Computed values

## wurtzite AlN alloyed with Mg and Hf at 16.7% and 16.7% of the cation sites, respectively, (0001) film, biaxial strain ε = +2%, one quasi-random cation arrangement in an Al32Mg8Hf8N48 cell
HSE06 on r2SCAN+rVV10 geometries results
remark: this method missed its lab check
calculated bandgap energy (counting any defect levels): 3.30 eV

## BAs (F-43m, No. 216), tensile loading in the [221] direction, uniaxial stress state
DFT (r2SCAN) results
true stress σ at a tensile strain of 15%: 29.0 GPa
true stress σ at a tensile strain of 17.5%: 28.6 GPa
true stress σ at a tensile strain of 20%: 24.1 GPa

## wurtzite GaN (P6_3mc, No. 186), Ir_Ga defect, charge -1, spin 3/2, about C3v symmetry, nucleus: Ga with 4 N at 1.90 to 1.96 Å, 3.19 Å from the atom with the most spin, mean of 6 alike
r2SCAN on HSE06 geometries results
nuclear quadrupole coupling constant (NQCC) of gallium-69: -12.8 MHz
net spin within the atom's Voronoi cell: 0.016 electrons

## Al(N(CH3)2)2(acac) adsorbed on Al/Cu-terminated θ-CuAl2(101), acac: acetylacetonate
rev-vdW-DF2 results
remark: this method missed its lab check on binding energies
adsorption Gibbs free energy ΔG_ads(T, p) at T = 200 °C and p = 10 Pa, harmonic approximation: -0.51 eV
adsorption Gibbs free energy ΔG_ads(T, p) at T = 300 °C and p = 10 Pa, harmonic approximation: -0.18 eV
adsorption Gibbs free energy ΔG_ads(T, p) at T = 400 °C and p = 10 Pa, harmonic approximation: 0.14 eV

## Mg at the hcp Ru Σ13 (31-40)[0001] symmetric tilt boundary, A = 0.83 nm² per solute
DFT-PBEsol results
remark: only its sign in r2SCAN was checked against measurements
Rice-Wang embrittlement energy per solute atom, signed negative for embrittlers and positive for cohesion enhancers, solute at its lowest-energy site on either fracture surface: -1.19 eV

## glassy GeSe2, one CH4 molecule, at one cell's bottleneck, in a ring of 10 Ge and 10 Se atoms, centred 2.56 Å from the nearest atom of the undisturbed glass, closest contact H to Se 2.61 Å
rev-vdW-DF2 on r2SCAN+rVV10 geometries results
remark: not checked against measurements; a learned potential made the glass
permeation energy barrier ΔE_perm (top of the easiest pathway through the glass, with the free gas as zero): 0.42 eV
percolation barrier for diffusion through the glass, measured from the deepest site: 0.62 eV

## one Hf adatom at the A step of Pt(111), the step with a square microfacet
transition-state theory on PBEsol results
remark: the same calculation in r2SCAN+rVV10 missed its lab check on barriers; the adatom is metastable, as it's lower once it enters or rearranges the surface; the prefactor is assumed, and may be tenfold off; only a scale, as the barrier is under 3 kT
single-path rate of adatom descent at the step via atomic exchange at 250 °C: 1.4e+11 s⁻¹
single-path rate of adatom descent at the step via atomic exchange at 400 °C: 2.6e+11 s⁻¹

## Si(100)-(2×1) with two Cl atoms per dimer, one at each end, surface Si atom (bonded to 3 Si, and to N of the adsorbate; 1.7 Å below the adsorbate-free surface's top heavy atom) beside reacted Al(NMe2)3 (turned into C6H18AlClN3 (with Cl from the slab, on Si)), θ = 0.85 nm⁻²
PBEsol ΔSCF on r2SCAN+rVV10 geometries results
remark: its lab check passed, but had no case like this; other products may be lower; less sure, as electrons probably drifted into a level that the hole pulls down
EB(Si 2p3/2) (adsorbate-free surface E_vac = 0, calibrated to one experimental line): 105.83 eV
Si 2p3/2 core-level shift with respect to the substrate line: 0.82 eV

## O vacancy near the interface of SiO2 on the polar faces of 4H-SiC, 1.2 Å into the amorphous SiO2 from interface 2, the C face, (000-1), of 4H-SiC against SiO2, total charge 0, reaction: among the atoms of Si-Si + H2, a step that breaks H-H and forms Si-H and Si-H
r2SCAN+rVV10 results
remark: one path at one site in one model; not checked against measurements
energy change of the reaction (products minus reactants): -1.98 eV

## Cu (Fm-3m, No. 225), atomic silicon adsorbed on the (100) surface, non-reconstructed (9 -1 1) slab, steps ∥ [011], 11.4 Å terraces, 7.6 Å of step per Si atom
r2SCAN+rVV10 on rescaled PBEsol geometries results
remark: this method missed its lab check
E_terrace − E_step (total energies at the most stable site of each kind, positive if the step is preferred): 0.36 eV
ΔE_step per unit step length (Si, terrace → step): -48 meV/Å
log10 enrichment factor of the preferred step site over the preferred terrace site from dilute-limit Boltzmann statistics at 25 °C: 6.2
log10 enrichment factor of the preferred step site over the preferred terrace site from dilute-limit Boltzmann statistics at 200 °C: 3.9
log10 enrichment factor of the preferred step site over the preferred terrace site from dilute-limit Boltzmann statistics at 400 °C: 2.7

## dimerized (100) surface of Si0.5Ge0.5 with (2×1) periodicity and one hydrogen atom adsorbed on each dimer atom, C atom (in C2H6Ga; bonded to 3 H and Ga; one of 2 alike) of the adsorbed product of the step Si-H* + GaMe3 → Si-GaMe2* + CH4, θ = 0.82 nm⁻²
r2SCAN ΔSCF on r2SCAN+rVV10 geometries results
remark: not checked against measurements; one random arrangement of the alloy; the product may have lower forms
EB(C 1s) − EB(C 1s, C bonded to 3 H and Ga in gas-phase GaMe3): -1.04 eV
initial-state component of the C 1s core-level binding energy shift, referenced to C bonded to 3 H and Ga in isolated gas-phase GaMe3: 0.51 eV
relaxation part of the C 1s core-level binding-energy shift relative to C with 3 H and Ga neighbors in isolated gas-phase GaMe3: -1.55 eV

## In-Zn-O in the amorphous phase (In:Zn at. ratio 2:1), In atom (bonded to 5 O; 2.73 Å from the defect) at an O vacancy holding one H (charge +1; as H on metal; the missing O was bonded to 3 In and 1 Zn; nearest metals In at 2.1 Å, Zn at 2.4 Å, In at 2.6 Å, In at 2.7 Å and In at 3.0 Å)
LAK on r2SCAN geometries results
remark: such values missed their lab check, which had only other elements; a learned potential made the glass; includes a lasting rearrangement of the glass
¹¹⁵In NQCC (C_Q): -352 MHz

## Ge4SeS3 (P-1), W on Ge's site, an ordered alloy, on the 2i site with 3 S neighbours at a mean 2.44 Å
r2SCAN+rVV10 with HSE06 band edges results
remark: such peaks were too low in GaN
PL peak position for radiative hole capture by the -1 charge state: 0.68 eV

## clean TiN(100) surface, one impact of a neutral 50 eV Ar atom, perpendicular impact aimed 0.63 Å off the topmost N and 1.49 Å off Ti 0.2 Å under the top, slab held at 0 K, depths counted downward from the highest host atom, negative above it
r2SCAN molecular dynamics results
remark: one trajectory, not a mean
projectile depth at 0.8 fs: -3.82 Å
projectile depth at 5 fs: -3.17 Å
projectile depth at 9.2 fs: -2.52 Å
projectile depth at 13.4 fs: -1.87 Å
projectile depth at 17.9 fs: -1.23 Å
projectile depth at 23.3 fs: -0.60 Å

## single Cr adatom on suspended single-layer 1H-MoS2 containing one S vacancy in its upper face, at 4% biaxial tension
r2SCAN+rVV10 results
remark: this method missed its lab check; the top is a crossing of two electronic states
saddle-point energy for permeation relative to the free atom: -0.24 eV
transition-state energy for passing through the sheet, relative to bulk Cr: 3.51 eV
transition-state energy for passing through the sheet, relative to an adatom on the pristine sheet: 1.62 eV

## cleavage of hydrogen from surface-bound CH3N(CH3)CH2CHNCH2, with CH3N(CH3)CH2CHNCH and H both staying adsorbed, on NiAl(100) terminated by aluminum
rev-vdW-DF2 results
remark: not checked against measurements
surface reaction energy ΔE, each adsorbate in its own cell: -0.10 eV

## non-crystalline In2O3, O atom (bonded to 4 In; 3.46 Å from the defect) at an O vacancy holding one H (charge +1; as H on metal; the missing O was bonded to 3 In; nearest metals In at 2.1 Å, In at 2.2 Å, In at 2.3 Å, In at 3.1 Å and In at 3.2 Å)
DFT (r2SCAN) results
remark: not checked against measurements; a learned potential made the glass; without the cell's charged background, about 0.2 eV higher per unit of positive charge; with the core hole its sign may differ
initial-state ΔBE(O 1s) vs. the O mean in the defect-free film: 0.23 eV
O 1s binding energy shift without final-state effects, relative to the same atom in the absence of the defect: 0.06 eV

## Ga-vacancy defect near the interface of a pseudomorphically strained Al0.5Ga0.5N epilayer on GaN(0001), d = 1.6 Å from interface 2 into GaN, (000-1) N-face of GaN abutting Al0.5Ga0.5N, NN: 4 N
hybrid DFT (HSE06) results
remark: one site in one model; a metastable level; the defect moves or rebonds away from this site; a broken-symmetry spin state; this method missed its lab check
thermodynamic charge transition level ε(+2/+1) referenced to the GaN valence band maximum: 0.80 eV
depth of the (+2/+1) level below the GaN conduction band minimum: 2.41 eV
thermodynamic charge transition level ε(+2/+1) referenced to the Al0.5Ga0.5N valence band maximum: 1.11 eV
depth of the (+2/+1) level below the Al0.5Ga0.5N conduction band minimum: 3.04 eV

## perovskite SrTiO3 with 4 Ba for Sr in 8 formula units, one quasi-random cell, (111) film at 0% biaxial strain, space group Cc, pseudocubic axes a ≤ b ≤ c
DFT-PBEsol results
remark: not checked against measurements; for one orientation of the dopants; omits the quantum motion that keeps real SrTiO3 non-polar; includes local shifts around the defects
average polar shift of Ti in the a direction: 0.071 Å
mean Ti polar displacement along the b axis: 0.078 Å
average polar shift of Ti in the c direction: 0.078 Å

## alpha-Al2O3 (R-3c, No. 167), Zr_Al defect, net magnetization 1 μB (q = 0), 2 μB (q = -1)
DFT (r2SCAN) results
remark: such energies were too low in their lab check
vertical photoionisation energy for electron release from charge state -1: 1.72 eV
vertical PL energy, valence band hole captured by the defect at q = -1: 5.43 eV

## H2O adsorbed on Mo(321) precovered with 1.8 acac per nm², 1.67 nm² cell, acac: acetylacetonate
RPBE//rev-vdW-DF2 results
remark: the same calculation in rev-vdW-DF2 missed its lab check on clean surfaces; the layer has a lower arrangement that the search missed; the clean surface's cell may differ in width
ΔΔE_ads vs. clean surface (positive = weaker binding): 0.52 eV

## α-cristobalite SiO2(101) with 4.9 NH2 per nm², etch step (*O)2SiF2 + HCl(g) → (*O)SiClF2 + *OH (HCl breaking the Si-O back bond; once the site has reacted with 1 HF), 1.63 nm² cell
r2SCAN+rVV10 results
remark: a proton is already shared or passed in the adsorbed state; the surface is metastable, as it has a lower form
ZPE correction to the activation energy from the adsorbed state: -0.02 eV
zero-point energy correction to the adsorption energy prior to reaction: 0.09 eV

## Pd(111) with 1.0×10¹⁴ cm⁻² Cl adsorbed on the terrace, etch step *Pd + *Cl → PdCl(g) (the Pd is an adatom, and takes Cl from the terrace), cell area 1.05 nm²
r2SCAN+rVV10 results
remark: r2SCAN+rVV10's magnetism here may be an artefact; the saddle may be that of another motion
zero-point correction to the activation barrier: -0.01 eV

## gas-phase ligand exchange MoHCp(CO)3 + Al(CH3)3 → Mo(CH3)Cp(CO)3 + AlH(CH3)2
transition-state theory with Eckart tunneling on r2SCAN-D4//ωB97X-D3(BJ) results
remark: not checked against measurements
log10 of the high-pressure-limit rate constant (cm³ molecule⁻¹ s⁻¹) at 100 °C: -39.7
log10 of the high-pressure-limit rate constant (cm³ molecule⁻¹ s⁻¹) at 200 °C: -34.6
log10 of the high-pressure-limit rate constant (cm³ molecule⁻¹ s⁻¹) at 300 °C: -31.2
log10 of the high-pressure-limit rate constant (cm³ molecule⁻¹ s⁻¹) at 400 °C: -28.8